First-principles data

Q: What does DFT-PBEsol give for rhombohedral GaAl3N4 [R3m] (ε_biax = +2% in the (0001) plane, all other strains zero)?
A: The elastic strain energy is 12.91 meV atom⁻¹ and the ⟨σ∥⟩ (tension positive) is 9.374 GPa.

Q: What does DFT-r2SCAN give for tetragonal AlBAs2 [P-4m2] (-0.5% isotropic strain within the (001) plane)?
A: The elastic strain energy is 0.530 meV atom⁻¹ and the ⟨σ∥⟩ (tension positive) is -0.926 GPa.

Q: What does rigid-ion Morse (force field) give for tetragonal zirconium(IV) oxide (ZrO2) [P42/nmc] (+1.5% shear deformation between [100] and [001]) (remark: doubtful)?
A: The elastic strain energy is 0.859 meV atom⁻¹ and the shearing stress is 1.663 GPa.

Q: What does DFT-PBEsol give for tetragonal CuPS3 [P42/mnm] (+1.2% strain applied along the [001] axis)?
A: The elastic strain energy is 0.526 meV atom⁻¹ and the uniaxial stress σ (positive in tension) is 0.698 GPa.

Q: What does r2SCAN+D3(BJ) give for rhombohedral Cd4SSe3 [R3m] (ε_biax = +2% in the (0001) plane, all other strains zero)?
A: The elastic strain energy is 8.313 meV atom⁻¹ and the ⟨σ∥⟩ (tension positive) is 2.327 GPa.

Q: What does r2SCAN+rVV10 give for hexagonal molybdenum dinitride (MoN2) [P63/mmc] (+2.4% strain applied along the [11-20] axis)?
A: The elastic strain energy is 7.216 meV atom⁻¹ and the uniaxial stress σ (positive in tension) is 10.28 GPa.

Task: estimate the PET-OMat-S (machine-learned potential) result for orthorhombic Cd4HgS4Te [Imm2] (-1% isotropic strain within the (001) plane).
Answer: elastic strain energy 0.784 meV atom⁻¹ and ⟨σ∥⟩ (tension positive) -0.447 GPa

Task: estimate the DFT-PBEsol result for indium monoantimonide-I (ε_biax = +4.5% in the (111) plane, all other strains zero).
Answer: elastic strain energy 40.19 meV atom⁻¹ and ⟨σ∥⟩ (tension positive) 3.725 GPa